Computed values

The (100) surface of NbW3Mo6 in P21/m (14.9 Å film) was studied in r²SCAN, where its electron work function equals 3.52 eV.

Within MACE-MPA-0 (machine-learned potential), BaGaAl in P4/nmm (remark: without LO-TO splitting) is found to have a highest phonon wavenumber at q = 0 (without LO–TO splitting) of 227 cm^-1.

Within DD-r2SCANH, Mg3SnSe4 in I-42m is found to have a computed width of the largest electronic gap close to EF of 2.142 eV and a computed highest occupied to lowest unoccupied eigenvalue gap of 2.142 eV.

InGa3As2Sb2 in Fmm2 was studied in PET-MAD-S 1.6 (machine-learned potential), where its longitudinal sound speed in the polycrystalline material equals 4.159 km s⁻¹, its isotropic aggregate VS equals 2.389 km s⁻¹ and its Debye temperature from elastic constants equals 262.8 K.

Within r2SCAN+rVV10, the (11-20) surface of YHfCoAs2 in P63mc (8.0 Å film) (remark: doubtful: it includes the strain energy of another functional's geometry) is found to have a surface formation energy of 1.95 J m⁻².

Within r²SCAN, NaTeAsO5 in P-1 is found to have a mean atomic volume of 14.4 A^3/atom.

Within HSE06, Mo substituting for W (site 1 of 2) in W3O8 in P2/c (substitution level 1/12) (remark: doubtful: the cells may be in different spin or electronic states, so their differences needn't come from the stated change) is found to have a substitutional energy of -2.44 eV.

La2PtAs2 in P63/mmc was studied in PET-OMat-S (machine-learned potential), where its bulk elastic modulus equals 84 GPa.

Within vdW-DF-cx, the (001) surface of Ba2GaSe in Cmcm (6.8 Å film) is found to have an electron work function of 1.22 eV.

Rb5Cl4I in C2/m was studied in PET-OMat-S (machine-learned potential), where its mean atomic volume equals 40.4 A^3/atom.

The (001) surface of CaMg4Ag2 in P42/mnm (11.3 Å film) was studied in LDA (remark: doubtful), where its density of states within about 0.2 eV of the Fermi energy equals 0.457 states/eV per atom.

Within PBEsol, Pb4SSeTe2 in Cm is found to have a mean atomic volume of 30.0 A^3/atom.